{"compound": "α-LiSiNO", "method": "HSE", "theoretical widest gap near the Fermi level [eV]": 6.895, "theoretical gap between filled and empty levels [eV]": 6.895}
{"compound": "ZrSn2S5Se", "space_group": "P3m1, #156", "system": "arsenic on the sulfur site (site 2 of 5), with 5% arsenic", "method": "TPSS", "remark": "doubtful: the moment doesn't fit the electron count, so bands are partly filled on this k-mesh", "theoretical widest gap near the Fermi level [eV]": 0.331, "theoretical gap between filled and empty levels [eV]": 0.000}
{"compound": "gray selenium (Se)", "method": "HSE06@PBE", "theoretical widest gap near the Fermi level [eV]": 1.038, "theoretical gap between filled and empty levels [eV]": 1.038, "experimental value": "band gap 1.8 eV (298 K)"}
{"compound": "Ga8P7As", "space_group": "F-43m, #216", "system": "silicon on the phosphorus site (site 2 of 2), with 14.3% silicon", "method": "GGA-PBEsol", "theoretical widest gap near the Fermi level [eV]": 0.953, "theoretical gap between filled and empty levels [eV]": 0.000}